First-principles data

When AuSbTeO6 [P-31c] is calculated with DFT-r2SCAN, the calculated density is 7.19 g/cm^3.
We ran DFT-r2SCAN on sodium tantalate (NaTaO3) [Cmcm, No. 63] and found that its calculated density is 7.11 g/cm^3. Experiment gives NaTaO3 (perovskite type, Pnma) a density of 7.119 g/cm³ (X-ray cell volume).
We ran DFT-r2SCAN on CaAu6Ge2 [P4/mmm, No. 123] and found that its calculated density is 13.1 g/cm^3.
We ran r2SCAN+rVV10 on CuSbF5 [C2/c, No. 15] and found that its calculated density is 4.72 g/cm^3.
When K2H4TeO6 [C2/c, No. 15] is calculated with r2SCAN+rVV10, the calculated density is 3.09 g/cm^3.
We ran r2SCAN+rVV10 on C6H4Cl2CoN2 [Pnma] (remark: elastically unstable) and found that its calculated density is 1.93 g/cm^3.
We ran DFT-r2SCAN on Sr2PdCu3Sb4 [P-4m2, No. 115] and found that its calculated density is 7.02 g/cm^3.
We ran DFT-r2SCAN on La2Mg17Ru4 [I-42m, No. 121] and found that its calculated density is 3.69 g/cm^3.